Calculated properties

formula, symmetry, case, functional, remark, result
Mg2BaGe2, "I4/mmm, No. 139", -, HSE03+SOC, -, density of states within about 0.2 eV of the Fermi energy 0.214 states/eV per atom
Pd5AuIn6, P2/m, -, PBEsol, -, frequency of the lowest Γ-point optical mode (negative values denote imaginary frequencies) 23.67 cm-1
In4Zr5Hf, "P4/mmm, No. 123", "(110) slab, 4.4 Å thick layer", r²SCAN, -, density of states within about 0.2 eV of the Fermi energy 1.724 states/eV per atom
Cu7Au5, "C2/m, No. 12", "neutral copper vacancy defect (site 3 of 4), supercell size: 36 atoms", PBEsol, -, density of states within about 0.4 eV of the Fermi energy 0.304 states/eV per atom
WCrO4, Cmmm, "Bi substituting for W, 1 in 4", r²SCAN+rVV10, not the ground state, density of states within about 0.4 eV of the Fermi energy 0.079 states/eV per atom; electron spin polarization in an energy window around E_F 83.07 %; total spin magnetic moment of the cell 13 Bohr magnetons; maximum local spin moment 2.528 Bohr magnetons
SnNb8, "I4/mmm, No. 139", "(110) slab, 13.9 Å thick layer", MS-B86bl, -, WF 4.4 eV
BiSnAu, "P3m1, No. 156", "(11-20) slab, 10.5 Å thick layer", HSE06, doubtful: it includes the strain energy of another functional's geometry, surface formation energy 0.4 J/m^2
ScLiSi2O6 clinopyroxene, "C2/c, No. 15", "(001) slab, 10.1 Å thick layer", HISS, -, calculated band gap 5.7 eV
La3Ru, Pnma, "Pt substituting for Ru, 1 in 8", TASK, -, density of states within about 0.4 eV of the Fermi energy 0.965 states/eV per atom
silver zinc phosphate (AgZnPO4), "I-4, No. 82", "(100) slab, 10.2 Å thick layer", PBEsol, -, ionization potential 6.9 eV
Pd3CaS4, "Pm-3n, No. 223", "neutral calcium vacancy defect, supercell size: 32 atoms", r²SCAN-L, "doubtful: the moment doesn't fit the electron count, so bands are partly filled on this k-mesh", total spin magnetic moment of the cell 1.334 Bohr magnetons; maximum local spin moment 0.065 Bohr magnetons
Ag2Ti3, "I4/mmm, No. 139", -, LDA, -, density of states within about 0.4 eV of the Fermi energy 1.120 states/eV per atom
Ni2Co2Ru3, "Cm, No. 8", -, BEEF-vdW, -, density of states within about 0.2 eV of the Fermi energy 1.347 states/eV per atom; electron spin polarization in an energy window around E_F -13.05 %; maximum local spin moment 1.093 Bohr magnetons
Ag2InAlTe4, I-4, "Au substituting for Ag (site 1 of 2), 1 in 10", r²SCAN, -, cell length a 6.439 Å; unit cell dimension c 12.47 Å; average bond length at the dopant site (4 nearest neighbors) 2.751 Å; relative change in volume per atom -0.201 %
W2InScO8, "P-3m1, No. 164", -, SOGGA, doubtful: it includes the strain energy of another functional's geometry, ΔE_f -2.2 eV atom⁻¹
GaSi3C3N, "Pm, No. 6", -, SCAN, -, calculated band gap 3.0 eV
Mg2SrAs2, "P-3m1, No. 164", "(10-11) slab, 10.1 Å thick layer", HISS, -, calculated E_g^dir 2.481 eV
Co5Cr3, "Cmmm, No. 65", -, PBEsol, -, ΔE_f 0.0 eV atom⁻¹
MoNbN2, "P-6m2, No. 187", "neutral nitrogen vacancy defect, 36-atom supercell, referenced to the pure elements", PET-OMat-S (machine-learned potential), -, E_f 1.8 eV
Nb2In, I4/mmm, -, r²SCAN, -, cell length a 3.500 Å; unit cell dimension c 9.471 Å
MoCs2OBr5, "I4mm, No. 107", "(100) slab, 15.0 Å thick layer", PBEsol, -, ionization potential 5.3 eV
AlZnCa, -, "(100)-oriented film, around 9 Å in thickness, indices relative to the ordered structure's axes, outermost Al exchanged for Mg", HSE06, doubtful: this k-mesh is coarse for a metal, WF 3.7 eV
PtSrBa, "P3m1, No. 156", "(11-20) slab, 8.8 Å thick layer", HSE06, doubtful: it includes the strain energy of another functional's geometry, surface formation energy 0.5 J/m^2
LaNbO4, I41/a, "Al substituting for Nb, 1 in 8", N12, doubtful: it includes the strain energy of another functional's geometry, substitution energy 5.2 eV
GaMg4Ba5, "P4/mmm, No. 123", "(101) slab, 8.1 Å thick layer", r²SCAN, -, surface formation energy 0.5 J/m^2
Fe6AlSi, P4/mmm, -, r²SCAN, -, density of states within about 0.4 eV of the Fermi energy 0.452 states/eV per atom; electron spin polarization in an energy window around E_F -14.57 %; maximum local spin moment 2.618 Bohr magnetons
TiIrSi, P31m, "neutral Ti vacancy, 27-atom cell, from the pure elements", PBEsol, -, E_f 3.0 eV
Cu6NiPt5, "Immm, No. 71", -, WC, -, density of states within about 0.4 eV of the Fermi energy 1.216 states/eV per atom
CoMgCa2S4, "Pmm2, No. 25", -, r²SCAN, -, magnetization M 0.3 μB/atom
Ti2CaSrN4, "P4mm, No. 99", "sulfur incorporated on the nitrogen sublattice (site 3 of 3), 1/16 substitution", PBEsol, -, calculated largest eigenvalue gap in the neighborhood of the Fermi level 0.941 eV; calculated energy of the lowest unoccupied state relative to the highest occupied state 0.000 eV
SrIn5, F-43m, "neutral In interstitial, 24-atom cell", r²SCAN, -, density of states within about 0.4 eV of the Fermi energy 0.447 states/eV per atom
MgAs2O6, "P-31m, No. 162", "(11-20) slab, 7.2 Å thick layer", SCAN+rVV10, -, ionization potential 8.0 eV